Calculated properties

GeH$_4$ on hydroxylated anatase TiO$_2$(001) with 4.7 terminal OH per nm², adsorbed as the whole molecule, 0.78 per square nanometre
functional: ωB97M-V//r2SCAN+rVV10
remark: not checked against measurements; the real surface's reconstruction is left out
adsorption energy, defined as E(adsorbate/surface) − E(surface) − E(free adsorbate): -0.29 eV

an extra Ru atom in amorphous ZrO2, charge -1, Fermi level at mid-gap, mean over cells' lowest sites
functional: PBEsol on r2SCAN geometries
remark: not checked against measurements; a learned potential made the glass; this method may prefer other sites
formation energy with μ_Ru = E(bulk Ru): 4.53 eV
dissolution energy with respect to a free Ru atom: -3.24 eV

bare, unpassivated (110) RuAl, surface Ru atom (bonded to 6 Al and 4 Ru, and to 2 C and Ru of the adsorbate; 0.2 Å above the adsorbate-free surface's top heavy atom) beside reacted Ru(EtCp)2 (split into C14H17Ru (on Al and Ru) and H (on Ru)), adsorption density 1.00 nm⁻²
functional: r2SCAN ΔSCF on r2SCAN+rVV10 geometries
remark: its lab check passed, but had no case like this; its calibration, in a metal, may not carry over; other products may be lower
Ru 3d5/2 core-electron binding energy (CEBE) from E$_F$ on a scale anchored to one measured line: 279.16 eV

monoclinic hafnium dioxide (P2$_1$/c, #14), P$_{\mathrm{Hf}}$, charge -1, atom: P with 3 O at 1.65 to 1.70 Å, part of the defect
functional: PBEsol ΔSCF on r2SCAN geometries
remark: such values missed their lab check, which had only other elements
P 2p BE shift referenced to the phosphorus-on-hafnium defect with charge +1: -2.47 eV

tetragonal barium titanium oxide (P4mm, #99), C$_{\mathrm{O}}$, Wyckoff position 2c, coordinated by 2 Ti at an average distance of 1.99 Å
functional: DD-RSH-CAM
remark: the perfect host is probably unstable at 0 K; a further charge may be stable
most positive stable charge: 4 e
lower limit of the stable charge states: -2 e

Mo-doped m-HfO$_2$ (space group P21/c), 6.25% Mo and 3.12% charge-compensating vacancies on the cation sites, no applied stress, one SQS realization with cell contents Hf$_{29}$Mo$_2$O$_{64}$
functional: GGA-PBEsol
remark: not checked against measurements
shortest lattice parameter of the pseudocubic cell: 5.090 Å
intermediate edge length of the pseudocubic cell: 5.169 Å
length of the longest pseudocubic cell edge: 5.244 Å

wurtzite AlN with Dy on 4.17% of the cation sites, stress-free, one quasi-random Al46Dy2N48 cell
functional: GGA-PBEsol
remark: the same calculation in r2SCAN+rVV10 missed its lab check
thickness-extensional coupling factor squared, k_t²: 8.3 %

single gas-phase pair of neutral Mg and P atoms, lowest electronic state found, unrestricted calculation
functional: scalar-relativistic Hartree-Fock
remark: unlike r2SCAN's
net number of unpaired electrons at 0.125 Å: 1
net number of unpaired electrons at 0.15 Å: 1
net number of unpaired electrons at 0.45 Å: 3
net number of unpaired electrons at 2 Å: 3
net number of unpaired electrons at 2.2 Å: 3